When the neutral point defect V_Ta (9-fold site) in B2PTa5 (No. 69) (relative to the pure elements, supercell of 32 atoms) is calculated with r²SCAN, the ΔE_f is 4.37 eV. When the (010) surface of Y5TiN6 (C2/m) (5.0 Å film) is calculated with HISS+SOC (remark: doubtful: it includes the strain energy of another functional's geometry), the E_surf is 2.51 J m⁻². When CaO3Sr2 (No. 164) is calculated with PBEsol, the ΔH_f is -2.87 eV/atom. We ran PBEsol on the (001) surface of Pt3AgCu8 (C2/m) (12.8 Å film) (remark: doubtful) and found that its DOS within ~0.2 eV of E_F is 0.373 states/eV per atom. When the neutral point defect V_Ti (8-fold site) in AlInNi2Pd2Ti2 (No. 115) (relative to the pure elements, supercell of 32 atoms) is calculated with HSE06 (remark: doubtful: it includes the strain energy of another functional's geometry), the ΔE_f is 2.47 eV. We ran HSE06 on the (001) surface of LaScO3 (P21/m) (12.8 Å film) and found that its electron affinity (EA) is 1.38 eV. When the point defect Mo_Ti (site 2 of 4) in AlCu3Ti4 (No. 99) (1/16 substitution) is calculated with HSE06, the DOS within ~0.4 eV of E_F is 0.393 states/eV per atom. When a (110)-oriented Mn2SiW surface (No. 225) (film thickness 4.1 Å) is calculated with HISS, the net magnetic moment μ is 1.44 μB/atom. We ran PET-MAD-S 1.6 (machine-learned potential) on a neutral Sn-on-Ga antisite (site 3 of 4) in Ca2AgGa6Sn (P-4m2) (30-atom cell, from the pure elements) and found that its ΔE_f is 0.76 eV. When OTiZr3 (No. 221) is calculated with r²SCAN, the a is 4.477 Å. We ran r2SCAN+D3(BJ)-ATM on Pd3V (No. 194) and found that its DOS within ~0.4 eV of E_F is 0.772 states/eV per atom, its degree of spin polarisation around E_F is 54.91 % and its largest atomic spin magnetic moment is 1.417 μB. When AlMgNO (No. 29) is calculated with r2SCAN+D4, the average electronic part of the relative permittivity is 3.499 and the long-wavelength index of refraction (isotropic average) is 1.871. We ran PBEsol on a (110)-oriented Co8Si surface (No. 139) (film thickness 5.2 Å) and found that its net magnetic moment μ is 1.40 μB/atom. We ran LDA on Co2CrS4 (No. 111) and found that its DOS within ~0.4 eV of E_F is 0.782 states/eV per atom and its largest atomic spin magnetic moment is 0.000 μB. We ran r2SCAN+rVV10 on the point defect Ca_Zr in WC-type TeZr (1/18 substitution) and found that its DOS within ~0.4 eV of E_F is 0.375 states/eV per atom. We ran PBEsol on a (001)-oriented CdF6Hf surface (No. 225) (film thickness 8.4 Å) and found that its electron affinity (EA) is 4.54 eV.